With PET-OMat-S (machine-learned potential), we obtain for GaAlNAs (P3m1, trigonal) a lowest optical-branch frequency at the BZ center (negative for an imaginary mode) of 92.23 1/cm.
With DFT-PBE, we obtain for AgSbS2 (R-3m, rhombohedral) a lowest optical-branch frequency at the BZ center (negative for an imaginary mode) of 54.67 1/cm.
Calculations on CaHfO2S (P4/mmm) with DFT-PBEsol yield a lowest optical-branch frequency at the BZ center (negative for an imaginary mode) of -208.1 1/cm.
With DFT-r2SCAN, we obtain for a sheet of HfS2 a lowest optical-branch frequency at the BZ center (negative for an imaginary mode) of 155.1 1/cm.
With PET-OMAD-S (machine-learned potential), we obtain for B11 ZrAg (P4/nmm) (-1.5% biaxial strain in the (100) plane) a lowest optical-branch frequency at the BZ center (negative for an imaginary mode) of 126.0 1/cm.
With MACE-MPA-0 (machine-learned potential), we obtain for Pb2ZrTiO6 (I4/m) a lowest optical-branch frequency at the BZ center (negative for an imaginary mode) of -93.74 1/cm.
With PET-OMAD-S (machine-learned potential), we obtain for CuAl (P-6m2, hexagonal) (uniaxial strain ∥ [0001]: -2.25%) a lowest optical-branch frequency at the BZ center (negative for an imaginary mode) of 182.2 1/cm.
Calculations on NbP (I4_1md, tetragonal) (+1.5% biaxial strain in (100), no Poisson relaxation) with DFT-PBEsol yield a lowest optical-branch frequency at the BZ center (negative for an imaginary mode) of 177.1 1/cm.